## NbCl5 adsorbed on α-quartz SiO2(0001) with 9.7 geminal silanols per nm², coverage 0.70 per nm², intact
rev-vdW-DF2//r2SCAN+rVV10 results
remark: the same calculation in r2SCAN+rVV10 missed its lab check
adsorption energy E_ads (negative = exothermic): -0.74 eV

## Zr(NMe2)4 adsorbed on bare α-Al2O3(0001), adsorbed as the whole molecule, 0.73 per square nanometre
rev-vdW-DF2//r2SCAN+rVV10 results
remark: not checked against measurements
adsorption energy E_ads (negative = exothermic): -5.75 eV

## octafluorocyclobutane adsorbed on Si(100)-(2×1), with one H on each dimer atom, adsorbed as the whole molecule, 0.85 per square nanometre
ωB97M-V//r2SCAN+rVV10 results
remark: not checked against measurements
adsorption energy E_ads (negative = exothermic): -0.34 eV

## Ru(C2H5)Cp(CO)2 adsorbed on Ru(10-15)
optB88-vdW//rev-vdW-DF2 results
remark: the same calculation in rev-vdW-DF2 missed its lab check
E_ads (negative if bound): -3.33 eV
E_form using solid Ru and CH4, H2O and H2 gases as references: 7.62 eV

## SiMe3(NMe2) adsorbed on amorphous HfO2 with 6.7 F per nm², adsorbed as the whole molecule, 0.84 per square nanometre
rev-vdW-DF2//r2SCAN+rVV10 results
remark: not checked against measurements; one small patch, and a learned potential made the glass; the surface is metastable, as it has a lower form
adsorption energy E_ads (negative = exothermic): -1.28 eV